First-principles data

compound & space group & functional & remark & formation energy [eV/atom] & experiment \\
\hline
Nb2TaC3 & Immm & SOGGA & - & -0.7 & - \\
NiIn$_{2}$ & Fm-3m, cubic & PBEsol & - & -0.2 & - \\
ordered Na$_{0.5}$Li$_{1.5}$Se & P-4m2, tetragonal & r²SCAN & - & -1.4 & - \\
NaSrIrH$_{6}$ & F-43m, cubic & r²SCAN & - & -0.7 & - \\
RuCo$_{2}$GeSi$_{2}$ & P4mm, tetragonal & LDA & doubtful: it includes the strain energy of another functional's geometry & -0.4 & - \\
Th3As4 & R-3m & PET-OMat-S (machine-learned potential) & - & -1.0 & - \\
β-V$_{2}$N & P-31m, trigonal & rSCAN & doubtful: it includes the strain energy of another functional's geometry & -1.1 & formation enthalpy -264.5 kJ/mol, or -0.9138 eV/atom (298 K) \\
AgTlGeCl6 & P312 & SevenNet-l3i5 (machine-learned potential) & - & -0.8 & - \\
NbAu & Pmma, orthorhombic & OFR2 & - & -0.1 & - \\
ZrAu$_{5}$Sb & P4/mmm, tetragonal & AM05 & - & -0.2 & - \\
Hf3S5Se & R3 & BEEF-vdW & - & -1.6 & - \\
Ti$_{3}$Ru & Immm, orthorhombic & r²SCAN+rVV10 & - & -0.4 & - \\
WMoSiGe$_{3}$ & Cm, monoclinic & HSE06 & doubtful: it includes the strain energy of another functional's geometry & -0.1 & - \\
TaWV$_{2}$P$_{4}$ & Fmm2, orthorhombic & PBEsol & - & -0.9 & - \\
NbVNi2 & Imma & MS-PBEl & - & -0.1 & - \\
Ti$_{4}$GaO$_{2}$S & P-6m2, hexagonal & LDA & - & -1.9 & - \\
GeSi$_{5}$C$_{6}$ & R3, rhombohedral & RPA@r²SCAN & - & -0.2 & - \\
Sc3SeS & P2/m & LDA & - & -1.6 & - \\
Zn$_{2}$Ge$_{2}$P$_{3}$Bi & C2, monoclinic & r²SCAN+SOC & - & -0.1 & - \\
HfZrAsP & P63mc & PBEsol & - & -1.3 & - \\
TaRh$_{2}$Al & I4/mmm, tetragonal & MACE-MPA-0 (machine-learned potential) & - & -0.8 & - \\
MgCd$_{2}$ZnO$_{4}$ & R3m, rhombohedral & TM & doubtful: it includes the strain energy of another functional's geometry & -1.5 & - \\
HfAu$_{2}$Mg & P4/mmm, tetragonal & PBEsol & - & -0.5 & - \\
Y$_{2}$CoPtC & P4/mmm, tetragonal & r²SCAN & - & -0.7 & - \\